Computed values

compound	space group	system	theory	remark	γ_surf [J m-2]
HgZn₂Te₃	Cc	(33-1) surface plane	r2SCAN	-	0.26
Sn₄S₅	I4/m	(130) surface plane	r2SCAN+rVV10	-	0.33
AgScS2	R3m	(11-20) surface	r2SCAN+rVV10	-	0.76
Sc₂BiSe	R-3m	(10-14) surface plane	r2SCAN	-	0.45
Ba₂ZnO₃	C2/c	(11-1) surface plane	r2SCAN+rVV10	-	0.90
Cd₂Zn₂TeSe₃	C2	(101) surface plane	r2SCAN+rVV10	-	0.47
Ho5SiS5	C2/m	(010) surface	r2SCAN	-	0.68
Hf2Sb3Te	Pnnm	(011) surface	r2SCAN+rVV10	-	0.82
Th₅As₄Se	Immm	(010) surface plane	r2SCAN	-	0.84
GdTaB₄	P6/mmm	(10-13) surface plane	r2SCAN	-	2.56
Zr₄Ta₂C₅	C2/m	(131) surface plane	r2SCAN	-	1.90
AlI₂Cl₅	Pmn2₁	(110) surface plane	r2SCAN+rVV10	-	0.10
La₃Au₃Bi₄	I-43d	(100) surface plane	r2SCAN	-	0.88
BaMnPF	P4/nmm	(103) surface plane	r2SCAN	perhaps lowered by a distortion	0.79
Mg₃Nb₂O₈	I4₁/a	(101) surface plane	r2SCAN	-	1.15
Bi3FeMo2O12	C2/c	(111) surface	r2SCAN+U	-	0.56